Simulation summary

Calculations on a Rb atom occupying a K lattice site in orthorhombic CsKZnSn (Amm2) (1 in 8) with PET-OMat-S (machine-learned potential) yield a ΔE_sub of -0.01 eV.
Calculations on V3Co7 (C2/m) with EV93 yield a density of states within about 0.2 eV of the Fermi energy of 0.952 states/eV per atom.
With r2SCAN, we obtain for the neutral Sn vacancy (V_Sn) in NiSnTe₄ (P2/m) (24-atom cell, chemical potentials of the pure elements) (remark: doubtful: it includes the strain energy of another functional's geometry) a defect formation enthalpy ΔHf of 0.64 eV.
With r2SCAN, we obtain for Cl₆KV (1 1 0) (F4̄3m) (10.2 Å thick film) a surface energy per unit area of 0.06 J m⁻².
Calculations on a neutral Ge vacancy (site 2 of 2) in Si3CGe2 (P3m1) (24-atom cell, from the pure elements) with rSCAN (remark: doubtful: it includes the strain energy of another functional's geometry) yield a defect formation enthalpy ΔHf of 2.36 eV.
With PET-OMat-S (machine-learned potential), we obtain for CsK₂Pt₂RbTe₄ (C2) an average volume per atom of 36.1 Å³ per atom.
Calculations on Ag₂CaMg₅ (0 1 0) (Immm) (8.7 Å thick film) with PBEsol yield a surface energy per unit area of 0.80 J m⁻².
With TASK, we obtain for Ga₂O₇Si₂ (C2/m) a conduction-band effective mass of 0.45 m₀.
Calculations on Au₆InSb (Pmm2) with mBEEF yield an average volume per atom of 18.4 Å³ per atom.
With r2SCAN, we obtain for HfPo (112̄0) (P6₃/mmc) (3.7 Å thick film) a density of states within about 0.4 eV of the Fermi energy of 1.306 states/eV per atom.
With r2SCAN, we obtain for Sn substituting for In in NaAgIn2Te4 (I-42m) (1 in 10) (remark: doubtful: the k-mesh, or the interpolation on it, may be too coarse) a total spin moment per cell of 0.250 μB and a largest local magnetic moment (spin contribution) of 0.036 μB.
With PBEsol, we obtain for Pt₂RhSn₄ (101̄1) (R3̄m) (7.2 Å thick film) a surface energy per unit area of 0.95 J m⁻².